Computed values

Sr2CaGa2P4 (P1) / DFT-PBEsol / conduction-band effective mass 0.39 m_0
C4Cl6Ge2O4Ru (P21/c), at 3 GPa / optB88-vdW (remark: doubtful) / conduction-band effective mass 2.93 m_0
aluminum tetraoxycarbide (Cmc2_1) / DFT (LDA) / conduction-band effective mass 0.39 m_0
Cd5ZnSSe5 (P3m1), biaxially strained by -3% in the (0001) plane / DFT-HSE06 / conduction-band effective mass 0.12 m_0